Q: What does RPBE on rescaled r2SCAN geometries give for a free-standing 1.13 nm thick (112) film of NbAs [I4_1md, no. 109] (10 atomic layers, unlike faces with the top one Nb-terminated, with 3.2 N atoms/nm² adsorbed in an ordered layer on the top face) (remark: functionals differ widely on its moments)?
A: The largest local magnetic moment on any atom is 0.00 Bohr magnetons.

Task: estimate the DFT-r2SCAN result for a free-standing 1.78 nm thick (110) film of ZrN [Fm-3m] (11 atomic layers) (remark: magnetic here, unlike the bulk, perhaps spuriously).
Answer: largest local magnetic moment on any atom 0.28 Bohr magnetons, minimum atomic magnetic moment m_min (negative when opposite to the largest moment) -0.02 Bohr magnetons and sum of local magnetic moments per 22-atom cell 0.53 Bohr magnetons

Q: What does DFT-r2SCAN give for a free-standing 0.48 nm diameter [001] nanowire of TiSi [Pnma, no. 62] (6 atoms per repeat, as Ti3Si3) (remark: partly reconstructed from the ideal cut; magnetic here, unlike the bulk, perhaps spuriously; functionals differ widely on its moments; another spin state competes)?
A: The largest local magnetic moment on any atom is 0.98 Bohr magnetons, the minimum atomic magnetic moment m_min (negative when opposite to the largest moment) is -0.05 Bohr magnetons and the sum of local magnetic moments per 6-atom cell is 2.78 Bohr magnetons.

Task: estimate the RPBE on rescaled r2SCAN geometries result for a free-standing 0.62 nm thick (110) film of CoSi [P2_13, no. 198] (12 atomic layers, both faces Si-terminated and cut 0.58 Å above the next Co/Si layer, with 3.7 F atoms/nm² adsorbed in an ordered layer on the top face) (remark: functionals differ widely on its moments).
Answer: largest local magnetic moment on any atom 0.64 Bohr magnetons, minimum atomic magnetic moment m_min (negative when opposite to the largest moment) -0.01 Bohr magnetons and sum of local magnetic moments per 17-atom cell 2.24 Bohr magnetons

Task: estimate the RPBE on rescaled r2SCAN geometries result for a free-standing 0.69 nm thick (100) film of Al2Sc [Fd-3m, no. 227] (7 atomic layers, both faces Al-terminated) (remark: the relaxation wasn't fully converged; functionals differ widely on its moments).
Answer: largest local magnetic moment on any atom 0.19 Bohr magnetons, minimum atomic magnetic moment m_min (negative when opposite to the largest moment) 0.00 Bohr magnetons and sum of local magnetic moments per 11-atom cell 0.49 Bohr magnetons

Q: What does DFT-r2SCAN give for cleavage on the (0001) plane of VSi2 [P6_222, no. 180] (C40 structure, cut between atomic planes 2.11 Å apart, with V and Si outermost on both sides) (remark: r2SCAN probably overstates the clean faces' magnetism)?
A: The largest magnetic moment on any atom after rigid separation by 1.9 Å is 1.33 Bohr magnetons, the largest magnetic moment on any atom after rigid separation by 2.6 Å is 1.32 Bohr magnetons, the largest magnetic moment on any atom after rigid separation by 3.6 Å is 1.30 Bohr magnetons and the largest site magnetic moment with the two halves moved rigidly far apart is 1.29 Bohr magnetons.

Q: What does RPBE on rescaled r2SCAN geometries give for a free-standing 0.22 nm thick (100) film of TaN [Fm-3m, no. 225] (1 atomic layer)?
A: The largest local magnetic moment on any atom is 0.79 Bohr magnetons, the minimum atomic magnetic moment m_min (negative when opposite to the largest moment) is -0.07 Bohr magnetons and the sum of local magnetic moments per 2-atom cell is 0.72 Bohr magnetons.

Task: estimate the r2SCAN on rescaled PBEsol geometries result for a free-standing 1.21 nm thick (100) film of Ni [Fm-3m, no. 225] (7 atomic layers).
Answer: largest local magnetic moment on any atom 0.81 Bohr magnetons, minimum atomic magnetic moment m_min (negative when opposite to the largest moment) 0.74 Bohr magnetons and sum of local magnetic moments per 7-atom cell 5.34 Bohr magnetons

Task: estimate the RPBE on rescaled r2SCAN geometries result for a free-standing 0.21 nm thick (110) film of OsSi [Pm-3m] (1 atomic layer).
Answer: largest local magnetic moment on any atom 0.78 Bohr magnetons, minimum atomic magnetic moment m_min (negative when opposite to the largest moment) -0.03 Bohr magnetons and sum of local magnetic moments per 2-atom cell 0.75 Bohr magnetons

Q: What does DFT-r2SCAN give for a free-standing 1.84 nm diameter [110] nanowire of TiN [Fm-3m] (84 atoms per repeat, as Ti42N42) (remark: magnetic here, unlike the bulk, perhaps spuriously)?
A: The largest local magnetic moment on any atom is 0.57 Bohr magnetons, the minimum atomic magnetic moment m_min (negative when opposite to the largest moment) is -0.51 Bohr magnetons and the sum of local magnetic moments per 84-atom cell is 0.31 Bohr magnetons.

Q: What does PBEsol on rescaled r2SCAN geometries give for a free-standing 0.63 nm diameter [100] nanowire of Ta2Si [I4/mcm, no. 140] (12 atoms per repeat, as Ta8Si4)?
A: The largest local magnetic moment on any atom is 0.11 Bohr magnetons, the minimum atomic magnetic moment m_min (negative when opposite to the largest moment) is 0.00 Bohr magnetons and the sum of local magnetic moments per 12-atom cell is 0.38 Bohr magnetons.

Q: What does DFT-r2SCAN give for a free-standing 1.08 nm diameter [2-1-10] nanowire of NbSi2 [P6_222, no. 180] (30 atoms per repeat, as Nb10Si20) (remark: partly reconstructed from the ideal cut; magnetic here, unlike the bulk, perhaps spuriously; functionals differ widely on its moments; its moments gain little, and may vanish with more k-points)?
A: The largest local magnetic moment on any atom is 0.21 Bohr magnetons, the minimum atomic magnetic moment m_min (negative when opposite to the largest moment) is 0.00 Bohr magnetons and the sum of local magnetic moments per 30-atom cell is 0.46 Bohr magnetons.

Task: estimate the RPBE on rescaled r2SCAN geometries result for a free-standing 1.52 nm diameter [100] nanowire of ScAl [Pm-3m] (32 atoms per repeat, as Al16Sc16).
Answer: largest local magnetic moment on any atom 0.15 Bohr magnetons, minimum atomic magnetic moment m_min (negative when opposite to the largest moment) 0.00 Bohr magnetons and sum of local magnetic moments per 32-atom cell 0.62 Bohr magnetons

Q: What does PBEsol on rescaled r2SCAN geometries give for a free-standing 0.94 nm diameter [110] nanowire of Al3Ti [I4/mmm, no. 139] (D022 structure, 24 atoms per repeat, as Al18Ti6)?
A: The largest local magnetic moment on any atom is 1.04 Bohr magnetons, the minimum atomic magnetic moment m_min (negative when opposite to the largest moment) is 0.00 Bohr magnetons and the sum of local magnetic moments per 24-atom cell is 3.07 Bohr magnetons.

Task: estimate the DFT-PBEsol result for a free-standing 1.19 nm thick (0001) film of Co [P6_3/mmc, no. 194] (6 atomic layers, with 9.6 Cl atoms/nm² adsorbed in an ordered layer on the top face).
Answer: largest local magnetic moment on any atom 1.70 Bohr magnetons, minimum atomic magnetic moment m_min (negative when opposite to the largest moment) 0.02 Bohr magnetons and sum of local magnetic moments per 13-atom cell 19.37 Bohr magnetons

Task: estimate the RPBE on rescaled r2SCAN geometries result for a free-standing 0.62 nm diameter [100] nanowire of Al3Zr [I4/mmm, no. 139] (D023 structure, 7 atoms per repeat, as Al5Zr2).
Answer: largest local magnetic moment on any atom 0.55 Bohr magnetons, minimum atomic magnetic moment m_min (negative when opposite to the largest moment) -0.04 Bohr magnetons and sum of local magnetic moments per 7-atom cell 0.52 Bohr magnetons

Q: What does DFT-r2SCAN give for cleavage through a sheet of Bi on Mo sites in the (100) plane of Mo [Im-3m, no. 229] (2.52 Bi per nm² or 1 per 4 primitive cells of the plane, neutral cell, cut between atomic planes 1.58 Å apart) (remark: r2SCAN probably overstates the clean faces' magnetism)?
A: The largest magnetic moment on any atom after rigid separation by 2.2 Å is 0.47 Bohr magnetons and the largest site magnetic moment with the two halves moved rigidly far apart is 0.53 Bohr magnetons.

Q: What does RPBE on rescaled r2SCAN geometries give for a free-standing 1.21 nm diameter [110] nanowire of OsAl [Pm-3m] (36 atoms per repeat, as Al18Os18) (remark: functionals differ widely on its moments)?
A: The largest local magnetic moment on any atom is 0.34 Bohr magnetons, the minimum atomic magnetic moment m_min (negative when opposite to the largest moment) is 0.00 Bohr magnetons and the sum of local magnetic moments per 36-atom cell is 1.52 Bohr magnetons.